First-principles data

ZrSeS (P-3m1, trigonal), temperature: 300 by r2SCAN+rVV10 → c-axis lattice thermal conductivity at 300 K from the Boltzmann transport equation with r2SCAN 1.53 W/mK
Li2HfN2 (P-3m1) by HSE06 → calculated min. direct gap 3.87 eV
CdZnSn2Sb4 (I-4) by r2SCAN+rVV10 → calculated min. direct gap 0.06 eV, calculated energy gap including spin-orbit interaction 0.00 eV
Ta2Te4O13 (Pc, monoclinic) by at 0 K, r2SCAN → largest linear electro-optic coefficient at constant strain 21.69 pm/V, maximum ratio of clamped n³r to the dielectric constant in the field direction 3.53 pm/V, n³r^S in the optimum orientation 231.8 pm/V